| crystal | symmetry | system | theory | result |
|---|---|---|---|---|
| hexagonal BaGa(BO3)F2 | P63/m | - | r²SCAN | ρ_calc 5.08 g cm⁻³; signed distance to the hull of all other phases (positive above) -17 meV atom⁻¹; cohesive energy per atom 5.72 eV/atom |
| ScZrRu2 | Fm-3m | - | phonons alone in r2SCAN, at 300 K | electron mean free path λ at 300 K (r2SCAN, with any SOC correction) 27.8 nm; intrinsic (phonon-limited) resistivity ρ at 300 K 4.33 μΩ·cm |
| Sc4CS2 | Cmmm | - | anisotropic Eliashberg theory in r2SCAN | superconducting transition temperature from anisotropic Eliashberg theory in r2SCAN, including any correction for spin-orbit coupling 0.0 K |
| MnP-type PdGe | Pnma | (101) surface | r2SCAN+rVV10 | work function Φ 4.90 eV |
| hexagonal V2PdN | P63/mmc | - | r²SCAN | magnetic moment 0.00 μ_B/atom |
| orthorhombic HgZn2S3 | Fdd2 | - | r2SCANh, of the electrons alone, at long wavelengths | n_max − n_min 0.021; refractive index n 2.444 |
| GdCdSn | P-62m | - | r²SCAN | bulk modulus 64 GPa |
| defect chalcopyrite HgAl2Te4 | - | - | r²SCAN | lattice thermal conductivity along the most conductive direction at 300 K (BTE, r2SCAN) 1.88 W/(m K) |
| Zr5Ge4 | P41212 | - | r²SCAN | ρ_calc 7.13 g cm⁻³; signed distance to the hull of all other phases (positive above) -36 meV atom⁻¹; cohesive energy per atom 5.81 eV/atom; density of states at the Fermi energy 0.57 per eV per atom |
| tetragonal ZnBe3Te4 | I-42m | temperature: 300, mass of: Zn, mass: 9.0 | Boltzmann equation in r2SCAN, with Zn's mass set to 9 | wave-like tunneling fraction of the lattice thermal conductivity at 300 K from the Boltzmann transport equation in r2SCAN with the mass of one element altered 0.38 %; four-phonon scattering fraction for heat-carrying modes at 300 K from the Boltzmann transport equation with r2SCAN and an altered atomic mass for one element 9.5 %; phonon mean free path at 50% cumulative lattice thermal conductivity at 300 K (BTE, r2SCAN, one element's mass changed) 137.5 nm; a-axis lattice thermal conductivity κ_lat at 300 K with mass substitution on one element (r2SCAN, phonon BTE) 41.48 W/(m K); phonon thermal conductivity along the b axis at T = 300 K from r²SCAN Boltzmann transport calculations with the mass of one atomic species modified 41.48 W/(m K); lattice thermal conductivity along the c axis at 300 K (BTE, r2SCAN, one element's mass modified) 38.32 W/(m K) |
| orthorhombic RbCuHfTe3 | Cmcm | - | HSE | formation energy per atom -0.93 eV/atom |
| cubic Gd3YO6 | Ia-3 | - | r2SCAN, with HSE06's ε∞ | static dielectric constant 13.7 |